[DFT-PBEsol] fcc elemental ruthenium: unit-cell parameter a = 3.771 Å, ρ_calc = 12.52 g/cm3, average nearest-neighbor distance = 2.666 Å, minimum interatomic distance = 2.666 Å; vs experiment: Ru (P63/mmc): density 12.36 g/cm³ (298 K, X-ray)
[DFT-r2SCAN] Pb3Ge8C (space group Pm): unit-cell parameter a = 7.512 Å, b = 4.046 Å, c-axis lattice parameter = 9.860 Å, lattice angle β of the conventional cell = 98.09 deg
[PBE+D3(BJ)] In6Ga2Se5S3 (space group Pm, #6), Br incorporated on the Se sublattice (site 1 of 5), 10% Br-doped: unit-cell parameter a = 6.786 Å, b = 3.922 Å, c-axis lattice parameter = 16.37 Å, average bond length at the dopant site (3 nearest neighbors) = 2.776 Å, lattice volume change on a per-atom basis = 1.075 %
[DFT-PBEsol] ScCuOTe (space group Pmm2), Ca substituting for Sc, 12.5% Ca: unit-cell parameter a = 3.831 Å, b = 4.113 Å, c-axis lattice parameter = 4.582 Å, average bond length at the dopant site (2 nearest neighbors) = 2.203 Å, lattice volume change on a per-atom basis = 1.981 %
[DFT-PBEsol] Fe3Co2Ni (space group P4/mmm), Pt substituting for Fe (next to 4 Co, 6 Fe and 4 Ni), 8.33% Pt: unit-cell parameter a = 2.827 Å, c-axis lattice parameter = 8.373 Å, average bond length at the dopant site (14 nearest neighbors) = 2.660 Å, lattice volume change on a per-atom basis = 1.617 %
[DFT-PBE] HfTiSi2, film with its surfaces parallel to the (010) planes, approximately 10 Å thick, indexed in the unit cell of the ordered structure: unit-cell parameter a = 3.720 Å, b = 6.752 Å, average nearest-neighbor distance = 2.519 Å, distance between the outermost atomic planes = 9.358 Å
[DFT-r2SCAN] AgCu5Sn2 (space group Pmm2, #25), In incorporated on the Ag sublattice, substituted fraction x = 1/4: unit-cell parameter a = 4.280 Å, b = 5.833 Å, c-axis lattice parameter = 4.867 Å, average bond length at the dopant site (12 nearest neighbors) = 2.920 Å, lattice volume change on a per-atom basis = 1.845 %
[DFT-PBE] Pb2SSe (space group R-3m): unit-cell parameter a = 4.319 Å, c-axis lattice parameter = 21.16 Å, ρ_calc = 7.659 g/cm3, average nearest-neighbor distance = 3.035 Å, minimum interatomic distance = 3.016 Å